At the DFT (r2SCAN) level, an As dangling bond (backed by two Ga) with added H near the interface of Al2O3 on As-terminated GaAs(001) (0.7 Å into the GaAs from interface 1, the upper As-terminated (001) face of GaAs against Al2O3) (remark: one site in one model; a lower structure may be missing; not checked against measurements) shows a binding energy (positive if bound) relative to interstitial H 7.3 Å into the GaAs (Fermi level at the VBM of GaAs) of 0.74 eV, a binding energy (positive if bound) relative to interstitial H 7.3 Å into the GaAs (Fermi level at mid-gap of GaAs) of 1.59 eV and a binding energy (positive if bound) relative to interstitial H 7.3 Å into the GaAs (Fermi level at the CBM of GaAs) of 1.46 eV.